Calculated properties

Al₂GeTe (I4̄2d), temperature: 300, mass of: Ge, mass: 28.1
functional: Boltzmann equation in r2SCAN+rVV10, with Ge's mass set to 28.1
average lattice thermal conductivity at 300 K (BTE, r2SCAN) with the atomic mass of one element changed: 16.01 W m-1 K-1
largest principal value of the r2SCAN BTE lattice thermal conductivity tensor at 300 K with the mass of one element artificially altered: 16.64 W m-1 K-1
κ_lat along the lowest-conductivity axis (T = 300 K, BTE, r²SCAN, mass of one atomic species changed): 14.74 W m-1 K-1
lattice thermal conductivity anisotropy κ_max/κ_min at 300 K with one element's mass changed (BTE, r2SCAN): 1.13
isotopically pure average lattice thermal conductivity at 300 K (r2SCAN, BTE, one element's mass changed): 16.88 W m-1 K-1
mean phonon Γ/ω at 300 K (r2SCAN BTE, atomic mass of one species altered): 0.67 %

bismuth magnesium oxide (Bi₂MgO₆) (P3̄1m), temperature: 300, mass of: Mg, mass: 40.1
functional: Boltzmann equation in r2SCAN, with Mg's mass set to 40.1
average lattice thermal conductivity at 300 K (BTE, r2SCAN) with the atomic mass of one element changed: 6.12 W m-1 K-1
largest principal value of the r2SCAN BTE lattice thermal conductivity tensor at 300 K with the mass of one element artificially altered: 6.77 W m-1 K-1
κ_lat along the lowest-conductivity axis (T = 300 K, BTE, r²SCAN, mass of one atomic species changed): 4.84 W m-1 K-1
lattice thermal conductivity anisotropy κ_max/κ_min at 300 K with one element's mass changed (BTE, r2SCAN): 1.40
isotopically pure average lattice thermal conductivity at 300 K (r2SCAN, BTE, one element's mass changed): 6.15 W m-1 K-1
mean phonon Γ/ω at 300 K (r2SCAN BTE, atomic mass of one species altered): 1.84 %

barium thorium selenide (Ba₂ThSe₄) (Pbam), temperature: 300, mass of: Se, mass: 127.6
functional: Boltzmann equation in r2SCAN+rVV10, with Se's mass set to 127.6
average lattice thermal conductivity at 300 K (BTE, r2SCAN) with the atomic mass of one element changed: 2.25 W m-1 K-1
largest principal value of the r2SCAN BTE lattice thermal conductivity tensor at 300 K with the mass of one element artificially altered: 3.29 W m-1 K-1
κ_lat along the lowest-conductivity axis (T = 300 K, BTE, r²SCAN, mass of one atomic species changed): 1.50 W m-1 K-1
lattice thermal conductivity anisotropy κ_max/κ_min at 300 K with one element's mass changed (BTE, r2SCAN): 2.20
isotopically pure average lattice thermal conductivity at 300 K (r2SCAN, BTE, one element's mass changed): 2.29 W m-1 K-1
mean phonon Γ/ω at 300 K (r2SCAN BTE, atomic mass of one species altered): 1.31 %

ordered CuIn₀.₅Al₀.₅S₂ (I4̄2m), temperature: 300, mass of: Al, mass: 69.7
functional: Boltzmann equation in r2SCAN, with Al's mass set to 69.7
average lattice thermal conductivity at 300 K (BTE, r2SCAN) with the atomic mass of one element changed: 7.84 W m-1 K-1
largest principal value of the r2SCAN BTE lattice thermal conductivity tensor at 300 K with the mass of one element artificially altered: 8.36 W m-1 K-1
κ_lat along the lowest-conductivity axis (T = 300 K, BTE, r²SCAN, mass of one atomic species changed): 6.81 W m-1 K-1
lattice thermal conductivity anisotropy κ_max/κ_min at 300 K with one element's mass changed (BTE, r2SCAN): 1.23
isotopically pure average lattice thermal conductivity at 300 K (r2SCAN, BTE, one element's mass changed): 7.88 W m-1 K-1
mean phonon Γ/ω at 300 K (r2SCAN BTE, atomic mass of one species altered): 2.30 %

CuAu-ordered CuInS2 (P-4m2), temperature: 300, mass of: S, mass: 55.0
functional: Boltzmann equation in r2SCAN, with S's mass set to 55
average lattice thermal conductivity at 300 K (BTE, r2SCAN) with the atomic mass of one element changed: 9.41 W m-1 K-1
largest principal value of the r2SCAN BTE lattice thermal conductivity tensor at 300 K with the mass of one element artificially altered: 9.84 W m-1 K-1
κ_lat along the lowest-conductivity axis (T = 300 K, BTE, r²SCAN, mass of one atomic species changed): 8.57 W m-1 K-1
lattice thermal conductivity anisotropy κ_max/κ_min at 300 K with one element's mass changed (BTE, r2SCAN): 1.15
isotopically pure average lattice thermal conductivity at 300 K (r2SCAN, BTE, one element's mass changed): 9.46 W m-1 K-1
mean phonon Γ/ω at 300 K (r2SCAN BTE, atomic mass of one species altered): 4.96 %

lithium zinc tin telluride (Li₂ZnSnTe₄) (I4̄2m), temperature: 300, mass of: Li, mass: 107.9
functional: Boltzmann equation in r2SCAN, with Li's mass set to 107.9
average lattice thermal conductivity at 300 K (BTE, r2SCAN) with the atomic mass of one element changed: 2.90 W m-1 K-1
largest principal value of the r2SCAN BTE lattice thermal conductivity tensor at 300 K with the mass of one element artificially altered: 3.41 W m-1 K-1
κ_lat along the lowest-conductivity axis (T = 300 K, BTE, r²SCAN, mass of one atomic species changed): 1.88 W m-1 K-1
lattice thermal conductivity anisotropy κ_max/κ_min at 300 K with one element's mass changed (BTE, r2SCAN): 1.82
isotopically pure average lattice thermal conductivity at 300 K (r2SCAN, BTE, one element's mass changed): 2.98 W m-1 K-1
mean phonon Γ/ω at 300 K (r2SCAN BTE, atomic mass of one species altered): 1.70 %

ordered InSe₀.₇₅S₀.₂₅ (Cm), temperature: 300, mass of: S, mass: 79.0
functional: Boltzmann equation in r2SCAN+rVV10, with S's mass set to 79
average lattice thermal conductivity at 300 K (BTE, r2SCAN) with the atomic mass of one element changed: 7.76 W m-1 K-1
largest principal value of the r2SCAN BTE lattice thermal conductivity tensor at 300 K with the mass of one element artificially altered: 11.37 W m-1 K-1
κ_lat along the lowest-conductivity axis (T = 300 K, BTE, r²SCAN, mass of one atomic species changed): 1.55 W m-1 K-1
lattice thermal conductivity anisotropy κ_max/κ_min at 300 K with one element's mass changed (BTE, r2SCAN): 7.36
isotopically pure average lattice thermal conductivity at 300 K (r2SCAN, BTE, one element's mass changed): 7.87 W m-1 K-1
mean phonon Γ/ω at 300 K (r2SCAN BTE, atomic mass of one species altered): 0.90 %

ordered Y₂Se₀.₅S₂.₅ (C2/m), temperature: 300, mass of: Y, mass: 45.0
functional: Boltzmann equation in r2SCAN, with Y's mass set to 45
average lattice thermal conductivity at 300 K (BTE, r2SCAN) with the atomic mass of one element changed: 4.95 W m-1 K-1
largest principal value of the r2SCAN BTE lattice thermal conductivity tensor at 300 K with the mass of one element artificially altered: 8.41 W m-1 K-1
κ_lat along the lowest-conductivity axis (T = 300 K, BTE, r²SCAN, mass of one atomic species changed): 2.05 W m-1 K-1
lattice thermal conductivity anisotropy κ_max/κ_min at 300 K with one element's mass changed (BTE, r2SCAN): 4.11
isotopically pure average lattice thermal conductivity at 300 K (r2SCAN, BTE, one element's mass changed): 5.00 W m-1 K-1
mean phonon Γ/ω at 300 K (r2SCAN BTE, atomic mass of one species altered): 1.27 %

strontium gold oxide (SrAu₂O₄) (I4₁/a), temperature: 300, mass of: Sr, mass: 300.0
functional: Boltzmann equation in r2SCAN, with Sr's mass set to 300
average lattice thermal conductivity at 300 K (BTE, r2SCAN) with the atomic mass of one element changed: 10.18 W m-1 K-1
largest principal value of the r2SCAN BTE lattice thermal conductivity tensor at 300 K with the mass of one element artificially altered: 11.57 W m-1 K-1
κ_lat along the lowest-conductivity axis (T = 300 K, BTE, r²SCAN, mass of one atomic species changed): 9.48 W m-1 K-1
lattice thermal conductivity anisotropy κ_max/κ_min at 300 K with one element's mass changed (BTE, r2SCAN): 1.22
isotopically pure average lattice thermal conductivity at 300 K (r2SCAN, BTE, one element's mass changed): 10.24 W m-1 K-1
mean phonon Γ/ω at 300 K (r2SCAN BTE, atomic mass of one species altered): 0.82 %

magnesium mercury telluride (Mg₂HgTe₃) (Imm2), temperature: 300, mass of: Hg, mass: 112.4
functional: Boltzmann equation in r2SCAN, with Hg's mass set to 112.4
average lattice thermal conductivity at 300 K (BTE, r2SCAN) with the atomic mass of one element changed: 2.43 W m-1 K-1
largest principal value of the r2SCAN BTE lattice thermal conductivity tensor at 300 K with the mass of one element artificially altered: 2.85 W m-1 K-1
κ_lat along the lowest-conductivity axis (T = 300 K, BTE, r²SCAN, mass of one atomic species changed): 2.13 W m-1 K-1
lattice thermal conductivity anisotropy κ_max/κ_min at 300 K with one element's mass changed (BTE, r2SCAN): 1.34
isotopically pure average lattice thermal conductivity at 300 K (r2SCAN, BTE, one element's mass changed): 2.46 W m-1 K-1
mean phonon Γ/ω at 300 K (r2SCAN BTE, atomic mass of one species altered): 2.37 %

potassium mercury tin selenide (K₂HgSnSe₄) (I4̄2m), temperature: 300, mass of: K, mass: 85.5
functional: Boltzmann equation in r2SCAN, with K's mass set to 85.5
average lattice thermal conductivity at 300 K (BTE, r2SCAN) with the atomic mass of one element changed: 0.60 W m-1 K-1
largest principal value of the r2SCAN BTE lattice thermal conductivity tensor at 300 K with the mass of one element artificially altered: 0.97 W m-1 K-1
κ_lat along the lowest-conductivity axis (T = 300 K, BTE, r²SCAN, mass of one atomic species changed): 0.42 W m-1 K-1
lattice thermal conductivity anisotropy κ_max/κ_min at 300 K with one element's mass changed (BTE, r2SCAN): 2.33
isotopically pure average lattice thermal conductivity at 300 K (r2SCAN, BTE, one element's mass changed): 0.61 W m-1 K-1
mean phonon Γ/ω at 300 K (r2SCAN BTE, atomic mass of one species altered): 6.67 %

zinc beryllium selenide (Zn₃BeSe₄) (P4̄3m), temperature: 300, grain: 20, mass of: Be, mass: 65.4
functional: Boltzmann equation in r2SCAN, with Be's mass set to 65.4
average lattice thermal conductivity at 300 K (BTE, r2SCAN) with the atomic mass of one element changed: 15.40 W m-1 K-1
largest principal value of the r2SCAN BTE lattice thermal conductivity tensor at 300 K with the mass of one element artificially altered: 15.40 W m-1 K-1
κ_lat along the lowest-conductivity axis (T = 300 K, BTE, r²SCAN, mass of one atomic species changed): 15.40 W m-1 K-1
lattice thermal conductivity anisotropy κ_max/κ_min at 300 K with one element's mass changed (BTE, r2SCAN): 1.00
isotopically pure average lattice thermal conductivity at 300 K (r2SCAN, BTE, one element's mass changed): 16.25 W m-1 K-1
mean phonon Γ/ω at 300 K (r2SCAN BTE, atomic mass of one species altered): 0.72 %

ordered GeSe₀.₈₇₅S₀.₁₂₅ (P1̄), temperature: 300, mass of: S, mass: 79.0
functional: Boltzmann equation in r2SCAN+rVV10, with S's mass set to 79
average lattice thermal conductivity at 300 K (BTE, r2SCAN) with the atomic mass of one element changed: 4.17 W m-1 K-1
largest principal value of the r2SCAN BTE lattice thermal conductivity tensor at 300 K with the mass of one element artificially altered: 7.74 W m-1 K-1
κ_lat along the lowest-conductivity axis (T = 300 K, BTE, r²SCAN, mass of one atomic species changed): 1.49 W m-1 K-1
lattice thermal conductivity anisotropy κ_max/κ_min at 300 K with one element's mass changed (BTE, r2SCAN): 5.19
isotopically pure average lattice thermal conductivity at 300 K (r2SCAN, BTE, one element's mass changed): 4.35 W m-1 K-1
mean phonon Γ/ω at 300 K (r2SCAN BTE, atomic mass of one species altered): 0.90 %

Lu2ZrO5 (Cmcm), temperature: 300, mass of: Lu, mass: 57.8
functional: Boltzmann equation in r2SCAN, with Lu's mass set to 57.8
average lattice thermal conductivity at 300 K (BTE, r2SCAN) with the atomic mass of one element changed: 13.02 W m-1 K-1
largest principal value of the r2SCAN BTE lattice thermal conductivity tensor at 300 K with the mass of one element artificially altered: 15.30 W m-1 K-1
κ_lat along the lowest-conductivity axis (T = 300 K, BTE, r²SCAN, mass of one atomic species changed): 10.07 W m-1 K-1
lattice thermal conductivity anisotropy κ_max/κ_min at 300 K with one element's mass changed (BTE, r2SCAN): 1.52
isotopically pure average lattice thermal conductivity at 300 K (r2SCAN, BTE, one element's mass changed): 13.08 W m-1 K-1
mean phonon Γ/ω at 300 K (r2SCAN BTE, atomic mass of one species altered): 1.65 %

GeNd₂O₅ (P2₁/c), temperature: 300, mass of: Ge, mass: 28.1
functional: Boltzmann equation in r2SCAN, with Ge's mass set to 28.1
average lattice thermal conductivity at 300 K (BTE, r2SCAN) with the atomic mass of one element changed: 1.55 W m-1 K-1
largest principal value of the r2SCAN BTE lattice thermal conductivity tensor at 300 K with the mass of one element artificially altered: 1.66 W m-1 K-1
κ_lat along the lowest-conductivity axis (T = 300 K, BTE, r²SCAN, mass of one atomic species changed): 1.40 W m-1 K-1
lattice thermal conductivity anisotropy κ_max/κ_min at 300 K with one element's mass changed (BTE, r2SCAN): 1.19
isotopically pure average lattice thermal conductivity at 300 K (r2SCAN, BTE, one element's mass changed): 1.56 W m-1 K-1
mean phonon Γ/ω at 300 K (r2SCAN BTE, atomic mass of one species altered): 3.65 %

AsPSnZn (I2₁2₁2₁), temperature: 300, mass of: Sn, mass: 28.1
functional: Boltzmann equation in r2SCAN, with Sn's mass set to 28.1
average lattice thermal conductivity at 300 K (BTE, r2SCAN) with the atomic mass of one element changed: 15.76 W m-1 K-1
largest principal value of the r2SCAN BTE lattice thermal conductivity tensor at 300 K with the mass of one element artificially altered: 16.47 W m-1 K-1
κ_lat along the lowest-conductivity axis (T = 300 K, BTE, r²SCAN, mass of one atomic species changed): 14.79 W m-1 K-1
lattice thermal conductivity anisotropy κ_max/κ_min at 300 K with one element's mass changed (BTE, r2SCAN): 1.11
isotopically pure average lattice thermal conductivity at 300 K (r2SCAN, BTE, one element's mass changed): 16.28 W m-1 K-1
mean phonon Γ/ω at 300 K (r2SCAN BTE, atomic mass of one species altered): 0.85 %

Zn4TeS3 (R3m), temperature: 300, mass of: S, mass: 79.0
functional: Boltzmann equation in r2SCAN+rVV10, with S's mass set to 79
average lattice thermal conductivity at 300 K (BTE, r2SCAN) with the atomic mass of one element changed: 11.79 W m-1 K-1
largest principal value of the r2SCAN BTE lattice thermal conductivity tensor at 300 K with the mass of one element artificially altered: 13.00 W m-1 K-1
κ_lat along the lowest-conductivity axis (T = 300 K, BTE, r²SCAN, mass of one atomic species changed): 9.36 W m-1 K-1
lattice thermal conductivity anisotropy κ_max/κ_min at 300 K with one element's mass changed (BTE, r2SCAN): 1.39
isotopically pure average lattice thermal conductivity at 300 K (r2SCAN, BTE, one element's mass changed): 12.30 W m-1 K-1
mean phonon Γ/ω at 300 K (r2SCAN BTE, atomic mass of one species altered): 0.90 %

aluminum tungsten oxide (Al₂WO₆) (P4₂/mnm), temperature: 300, mass of: W, mass: 96.0
functional: Boltzmann equation in r2SCAN, with W's mass set to 96
average lattice thermal conductivity at 300 K (BTE, r2SCAN) with the atomic mass of one element changed: 16.03 W m-1 K-1
largest principal value of the r2SCAN BTE lattice thermal conductivity tensor at 300 K with the mass of one element artificially altered: 16.74 W m-1 K-1
κ_lat along the lowest-conductivity axis (T = 300 K, BTE, r²SCAN, mass of one atomic species changed): 14.60 W m-1 K-1
lattice thermal conductivity anisotropy κ_max/κ_min at 300 K with one element's mass changed (BTE, r2SCAN): 1.15
isotopically pure average lattice thermal conductivity at 300 K (r2SCAN, BTE, one element's mass changed): 16.12 W m-1 K-1
mean phonon Γ/ω at 300 K (r2SCAN BTE, atomic mass of one species altered): 1.46 %

magnesium zinc telluride (Mg₂ZnTe₃) (Cc), temperature: 300, mass of: Mg, mass: 65.4
functional: Boltzmann equation in r2SCAN, with Mg's mass set to 65.4
average lattice thermal conductivity at 300 K (BTE, r2SCAN) with the atomic mass of one element changed: 9.99 W m-1 K-1
largest principal value of the r2SCAN BTE lattice thermal conductivity tensor at 300 K with the mass of one element artificially altered: 10.63 W m-1 K-1
κ_lat along the lowest-conductivity axis (T = 300 K, BTE, r²SCAN, mass of one atomic species changed): 9.54 W m-1 K-1
lattice thermal conductivity anisotropy κ_max/κ_min at 300 K with one element's mass changed (BTE, r2SCAN): 1.11
isotopically pure average lattice thermal conductivity at 300 K (r2SCAN, BTE, one element's mass changed): 10.25 W m-1 K-1
mean phonon Γ/ω at 300 K (r2SCAN BTE, atomic mass of one species altered): 1.06 %

GeNa₂O₃ (Cmc2₁), temperature: 300, mass of: Na, mass: 6.9
functional: Boltzmann equation in r2SCAN, with Na's mass set to 6.9
average lattice thermal conductivity at 300 K (BTE, r2SCAN) with the atomic mass of one element changed: 6.97 W m-1 K-1
largest principal value of the r2SCAN BTE lattice thermal conductivity tensor at 300 K with the mass of one element artificially altered: 8.34 W m-1 K-1
κ_lat along the lowest-conductivity axis (T = 300 K, BTE, r²SCAN, mass of one atomic species changed): 6.21 W m-1 K-1
lattice thermal conductivity anisotropy κ_max/κ_min at 300 K with one element's mass changed (BTE, r2SCAN): 1.34
isotopically pure average lattice thermal conductivity at 300 K (r2SCAN, BTE, one element's mass changed): 7.03 W m-1 K-1
mean phonon Γ/ω at 300 K (r2SCAN BTE, atomic mass of one species altered): 2.51 %

orthorhombic N₂SiZn (Pna2₁), temperature: 300, grain: 20, mass of: Si, mass: 65.4
functional: Boltzmann equation in r2SCAN, with Si's mass set to 65.4
average lattice thermal conductivity at 300 K (BTE, r2SCAN) with the atomic mass of one element changed: 55.75 W m-1 K-1
largest principal value of the r2SCAN BTE lattice thermal conductivity tensor at 300 K with the mass of one element artificially altered: 61.51 W m-1 K-1
κ_lat along the lowest-conductivity axis (T = 300 K, BTE, r²SCAN, mass of one atomic species changed): 50.51 W m-1 K-1
lattice thermal conductivity anisotropy κ_max/κ_min at 300 K with one element's mass changed (BTE, r2SCAN): 1.22
isotopically pure average lattice thermal conductivity at 300 K (r2SCAN, BTE, one element's mass changed): 58.17 W m-1 K-1
mean phonon Γ/ω at 300 K (r2SCAN BTE, atomic mass of one species altered): 0.72 %

AgZn2InTe4 (I-42m), temperature: 300, mass of: Ag, mass: 63.5
functional: Boltzmann equation in r2SCAN, with Ag's mass set to 63.5
average lattice thermal conductivity at 300 K (BTE, r2SCAN) with the atomic mass of one element changed: 5.04 W m-1 K-1
largest principal value of the r2SCAN BTE lattice thermal conductivity tensor at 300 K with the mass of one element artificially altered: 5.13 W m-1 K-1
κ_lat along the lowest-conductivity axis (T = 300 K, BTE, r²SCAN, mass of one atomic species changed): 4.86 W m-1 K-1
lattice thermal conductivity anisotropy κ_max/κ_min at 300 K with one element's mass changed (BTE, r2SCAN): 1.06
isotopically pure average lattice thermal conductivity at 300 K (r2SCAN, BTE, one element's mass changed): 5.10 W m-1 K-1
mean phonon Γ/ω at 300 K (r2SCAN BTE, atomic mass of one species altered): 1.58 %

MgBeSn2P4 (I-4), temperature: 300, mass of: Mg, mass: 112.4
functional: Boltzmann equation in r2SCAN, with Mg's mass set to 112.4
average lattice thermal conductivity at 300 K (BTE, r2SCAN) with the atomic mass of one element changed: 20.12 W m-1 K-1
largest principal value of the r2SCAN BTE lattice thermal conductivity tensor at 300 K with the mass of one element artificially altered: 20.86 W m-1 K-1
κ_lat along the lowest-conductivity axis (T = 300 K, BTE, r²SCAN, mass of one atomic species changed): 18.65 W m-1 K-1
lattice thermal conductivity anisotropy κ_max/κ_min at 300 K with one element's mass changed (BTE, r2SCAN): 1.12
isotopically pure average lattice thermal conductivity at 300 K (r2SCAN, BTE, one element's mass changed): 22.72 W m-1 K-1
mean phonon Γ/ω at 300 K (r2SCAN BTE, atomic mass of one species altered): 0.46 %

lithium copper gallium telluride (LiCuGa₂Te₄) (I4̄), temperature: 300, mass of: Li, mass: 108.0
functional: Boltzmann equation in r2SCAN+rVV10, with Li's mass set to 108
average lattice thermal conductivity at 300 K (BTE, r2SCAN) with the atomic mass of one element changed: 4.39 W m-1 K-1
largest principal value of the r2SCAN BTE lattice thermal conductivity tensor at 300 K with the mass of one element artificially altered: 4.41 W m-1 K-1
κ_lat along the lowest-conductivity axis (T = 300 K, BTE, r²SCAN, mass of one atomic species changed): 4.39 W m-1 K-1
lattice thermal conductivity anisotropy κ_max/κ_min at 300 K with one element's mass changed (BTE, r2SCAN): 1.00
isotopically pure average lattice thermal conductivity at 300 K (r2SCAN, BTE, one element's mass changed): 4.50 W m-1 K-1
mean phonon Γ/ω at 300 K (r2SCAN BTE, atomic mass of one species altered): 1.60 %